First-principles data

| Crystal | Space group | Case | Functional | Remark | Result |
|---|---|---|---|---|---|
| CaBi2 | Cmcm | - | r²SCAN+rVV10 | - | electronic density of states near the Fermi level (within about 0.2 eV) 0.367 states/eV per atom |
| Sn | Ia-3, cubic | uniaxial strain ∥ [001]: -2% | rev-vdW-DF2 | - | electronic density of states near the Fermi level (within about 0.2 eV) 0.310 states/eV per atom; strain energy E_s 1.824 meV per atom; uniaxial tensile stress (negative in compression) -0.849 GPa |
| lithium niobium sulfide (LiNbS3) | C2/m, monoclinic | under an applied pressure of 16 GPa | GGA-PBEsol | - | electronic density of states near the Fermi level (within about 0.2 eV) 0.217 states/eV per atom; enthalpy difference with respect to the R-3c structure -198.6 meV per atom |
| WNb intermetallic | Pm-3m, cubic | - | GGA-PBEsol | - | electronic density of states near the Fermi level (within about 0.2 eV) 0.577 states/eV per atom; average band velocity magnitude at E_F 8.306 10⁵ m/s |
| AsS | P6_3/mmc, hexagonal | - | DFT-LDA | - | electronic density of states near the Fermi level (within about 0.2 eV) 0.457 states/eV per atom; average band velocity magnitude at E_F 8.889 10⁵ m/s |
| ε-FeSi-type NiSi | - | uniaxial strain ∥ [001]: +2.4% | optB88-vdW | - | electronic density of states near the Fermi level (within about 0.2 eV) 0.322 states/eV per atom |
| lithium indium tantalum nitride (LiInTa2N4) | I-4m2, tetragonal | - | GGA-PBEsol | - | electronic density of states near the Fermi level (within about 0.2 eV) 0.283 states/eV per atom |
| Mn3Rh2Al3 intermetallic | P-6m2, hexagonal | - | GGA-PBEsol | - | electronic density of states near the Fermi level (within about 0.2 eV) 0.723 states/eV per atom; near-E_F spin polarization -23.97 %; largest atomic spin magnetic moment 3.322 μB |
| AuPdSn2 | P-3m1 | - | GGA-PBE | - | electronic density of states near the Fermi level (within about 0.2 eV) 0.348 states/eV per atom; average band velocity magnitude at E_F 9.544 10⁵ m/s |
| Zr2InC MAX phase | P63/mmc | +3% biaxial strain in the (0001) plane | DFT-LDA | - | electronic density of states near the Fermi level (within about 0.2 eV) 0.303 states/eV per atom; strain energy E_s 28.45 meV per atom; average in-plane normal stress (+ tensile, − compressive) 8.255 GPa |
| ZnCu intermetallic | Pmma, orthorhombic | - | GGA-PBEsol | - | electronic density of states near the Fermi level (within about 0.2 eV) 0.259 states/eV per atom; average band velocity magnitude at E_F 11.63 10⁵ m/s |
| CuTaCo2 intermetallic | P4/mmm, tetragonal | with the lattice vectors of TiTaCo2 | GGA-PBEsol | - | electronic density of states near the Fermi level (within about 0.2 eV) 1.177 states/eV per atom; average band velocity magnitude at E_F 2.608 10⁵ m/s; largest atomic spin magnetic moment 0.000 μB |
| hafnium vanadium niobium nitride (HfV2Nb2N5) | I4mm, tetragonal | - | GGA-PBEsol | - | electronic density of states near the Fermi level (within about 0.2 eV) 0.587 states/eV per atom |
| CNZr3 | R-3, rhombohedral | - | GGA-PBE | - | electronic density of states near the Fermi level (within about 0.2 eV) 0.729 states/eV per atom |
| cubic perovskite O3SrTa | Pm-3m, cubic | - | WC | - | electronic density of states near the Fermi level (within about 0.2 eV) 0.234 states/eV per atom |
| lithium lead nitride (LiPbN) | P4_2/mmc, tetragonal | under an applied pressure of 1.5 GPa | RPBE | - | electronic density of states near the Fermi level (within about 0.2 eV) 0.243 states/eV per atom |
| Co3Ge2SiTi3 | P-6, hexagonal | - | revTPSS | - | electronic density of states near the Fermi level (within about 0.2 eV) 0.751 states/eV per atom |
| hafnium scandium nitride (HfSc3N4) | Pm-3m, cubic | uniaxial strain ∥ [001]: -1.5% | revPBE | - | electronic density of states near the Fermi level (within about 0.2 eV) 0.149 states/eV per atom; strain energy E_s 3.436 meV per atom; uniaxial tensile stress (negative in compression) -6.489 GPa |
| cobalt tin hydride (CoSnH3) | Cmcm, orthorhombic | under an applied pressure of 4 GPa | DFT-LDA | - | electronic density of states near the Fermi level (within about 0.2 eV) 0.283 states/eV per atom |
| ordered Zr0.5Ti0.5N | P4/mmm, tetragonal | - | GGA-PBEsol | - | electronic density of states near the Fermi level (within about 0.2 eV) 0.408 states/eV per atom |
| Cr3AlB4 | Pmmm | - | DFT-LDA | - | electronic density of states near the Fermi level (within about 0.2 eV) 0.484 states/eV per atom |
| CuPt intermetallic | P4/mmm, tetragonal | under an applied pressure of 6 GPa | vdW-DF2 | doubtful | electronic density of states near the Fermi level (within about 0.2 eV) 0.815 states/eV per atom |
| W2CoB2 | Immm | at 2 GPa | GGA-PBEsol | - | electronic density of states near the Fermi level (within about 0.2 eV) 0.474 states/eV per atom |
| Nb | - | -1% biaxial strain parallel to (001) | r²SCAN | - | electronic density of states near the Fermi level (within about 0.2 eV) 1.439 states/eV per atom; average band velocity magnitude at E_F 5.876 10⁵ m/s; strain energy E_s 2.652 meV per atom; average in-plane normal stress (+ tensile, − compressive) -2.394 GPa |
| Ge2Pd3Pt2Sn3 | P3m1, trigonal | - | GGA-PBEsol | - | electronic density of states near the Fermi level (within about 0.2 eV) 0.460 states/eV per atom |
| Mo4IrPt2Ag intermetallic | Pmm2, orthorhombic | (001)-plane biaxial strain: +1.5%, cell clamped out of plane | r²SCAN | - | electronic density of states near the Fermi level (within about 0.2 eV) 0.666 states/eV per atom; strain energy E_s 13.55 meV per atom; average in-plane normal stress (+ tensile, − compressive) 9.260 GPa |
| CNbPbSn | P3m1, trigonal | with the lattice vectors of PbTiCSn | GGA-PBEsol | - | electronic density of states near the Fermi level (within about 0.2 eV) 0.743 states/eV per atom |
| ordered In0.5Al0.5Bi | R-3m, rhombohedral | uniaxial strain ∥ [0001]: +3% | r²SCAN | - | electronic density of states near the Fermi level (within about 0.2 eV) 0.568 states/eV per atom; average band velocity magnitude at E_F 8.341 10⁵ m/s |
| rock-salt HfC | Fm-3m | -2% biaxial strain in the (001) plane | GGA-PBE | - | electronic density of states near the Fermi level (within about 0.2 eV) 0.141 states/eV per atom; strain energy E_s 19.97 meV per atom; average in-plane normal stress (+ tensile, − compressive) -12.87 GPa |
| palladium iridium silicide (PdIrSi) | Amm2, orthorhombic | - | GGA-PBEsol | - | electronic density of states near the Fermi level (within about 0.2 eV) 0.441 states/eV per atom |
| gold zinc phosphide (AuZnP3) | C2/m, monoclinic | uniaxial strain ∥ [100]: -1.5% | GGA-PBE | - | electronic density of states near the Fermi level (within about 0.2 eV) 0.242 states/eV per atom |
| CoPtCu intermetallic | P3m1, trigonal | - | GGA-PBEsol | - | electronic density of states near the Fermi level (within about 0.2 eV) 0.932 states/eV per atom; near-E_F spin polarization -62.94 %; largest atomic spin magnetic moment 1.743 μB |